Computed values

According to r2SCAN meta-GGA, YAl$_{3}$Ge$_{3}$ (R$\bar{3}$, No. 148) has a root mean square Fermi velocity of 4.28 10⁵ m/s, an ω$_{p}$,a of 1.72 eV, an ω$_{p}$ (E ∥ b) of 1.72 eV and a c-axis plasma frequency of 1.40 eV. According to r2SCAN meta-GGA, LiMgIrIn (F$\bar{4}$3m, No. 216) has a density of 8.59 g/cm³, a decomposition energy (negative if stable) of -61 meV atom⁻¹ and a DOS(E$_{F}$) of 0.35 per eV per atom. At the r2SCAN meta-GGA level, TiVB$_{3}$ (101) (Cmcm, No. 63) shows a WF of 4.4 eV. According to r2SCAN meta-GGA, the (110) surface of RhPdB (Fdd2) has a surface energy σ of 1.9 J m-2. At the r²SCAN with the coupling to phonons level, Zr3InC2 (P63/mmc) shows an electronic heat capacity coefficient calculated with r2SCAN, after any correction for spin-orbit interaction of 4.33 mJ/(mol K²). According to HSE06 hybrid DFT, Ca$_{3}$GaSbO$_{7}$ (I4mm, No. 107) has an E$_{f}$ of -2.3 eV atom⁻¹. At the r2SCAN meta-GGA level, Sc$_{4}$SeS$_{2}$ (R$\bar{3}$m, No. 166) shows a B$_{0}$ of 86 GPa. According to r2SCAN meta-GGA, layered perovskite RbLaTa$_{2}$O$_{7}$ (001) has an E$_{vac}$ − E$_{VBM}$ of 4.7 eV.